Calculated properties

## Ga2AlAs2P (space group #8)
optB88-vdW results
remark: doubtful: it includes the strain energy of another functional's geometry
energy of mixing from Ga2AlP3 and Ga2AlAs3 in the Cmc21 structure: 7.441 meV/atom

## Ga4Al2As5P (space group #8)
HSE06 results
remark: doubtful: it includes the strain energy of another functional's geometry
energy of mixing from Ga2AlP3 and Ga2AlAs3 in the Cmc21 structure: 7.063 meV/atom

## Ga4Al2AsP5 (space group #8)
optB88-vdW results
remark: doubtful: it includes the strain energy of another functional's geometry
energy of mixing from Ga2AlP3 and Ga2AlAs3 in the Cmc21 structure: 6.724 meV/atom